In2CuAsS2 (I-4m2); r²SCAN+rVV10 (remark: without scattering by electrons); κL along a at 300 K (BTE, r2SCAN): 7.34 W/m-K; κph(300 K) parallel to b from the Peierls–Boltzmann equation at the r²SCAN level: 7.34 W/m-K; lattice thermal conductivity κL in the c direction at 300 K from the phonon BTE with the r2SCAN functional: 4.61 W/m-K; mean κ_lat at 300 K with no phonon–isotope scattering (r2SCAN phonon BTE): 6.44 W/m-K; highest principal lattice thermal conductivity (LTC) at 300 K from an r2SCAN phonon BTE calculation: 7.34 W/m-K
chalcopyrite SnBeP2; r²SCAN+rVV10; κL along a at 300 K (BTE, r2SCAN): 36.43 W/m-K; κph(300 K) parallel to b from the Peierls–Boltzmann equation at the r²SCAN level: 36.43 W/m-K; lattice thermal conductivity κL in the c direction at 300 K from the phonon BTE with the r2SCAN functional: 32.65 W/m-K; phonon mean-free-path at a normalised accumulated thermal conductivity of 0.5 at 300 K (Peierls–Boltzmann equation, r²SCAN): 413.8 nm; mean κ_lat at 300 K with no phonon–isotope scattering (r2SCAN phonon BTE): 41.53 W/m-K; Γ_4ph/Γ_total of heat-carrying phonons at 300 K (r2SCAN, BTE): 6.6 %
Ge8Te7S (R3m); r²SCAN+rVV10; κL along a at 300 K (BTE, r2SCAN): 2.13 W/m-K; κph(300 K) parallel to b from the Peierls–Boltzmann equation at the r²SCAN level: 2.13 W/m-K; lattice thermal conductivity κL in the c direction at 300 K from the phonon BTE with the r2SCAN functional: 1.37 W/m-K; phonon mean-free-path at a normalised accumulated thermal conductivity of 0.5 at 300 K (Peierls–Boltzmann equation, r²SCAN): 16.5 nm; mean κ_lat at 300 K with no phonon–isotope scattering (r2SCAN phonon BTE): 1.90 W/m-K; Γ_4ph/Γ_total of heat-carrying phonons at 300 K (r2SCAN, BTE): 9.6 %
AlBe2AgTe4 (I-42m); r²SCAN+rVV10; κL along a at 300 K (BTE, r2SCAN): 7.20 W/m-K; κph(300 K) parallel to b from the Peierls–Boltzmann equation at the r²SCAN level: 7.20 W/m-K; lattice thermal conductivity κL in the c direction at 300 K from the phonon BTE with the r2SCAN functional: 5.86 W/m-K; phonon mean-free-path at a normalised accumulated thermal conductivity of 0.5 at 300 K (Peierls–Boltzmann equation, r²SCAN): 124.8 nm; mean κ_lat at 300 K with no phonon–isotope scattering (r2SCAN phonon BTE): 6.92 W/m-K; Γ_4ph/Γ_total of heat-carrying phonons at 300 K (r2SCAN, BTE): 14.0 %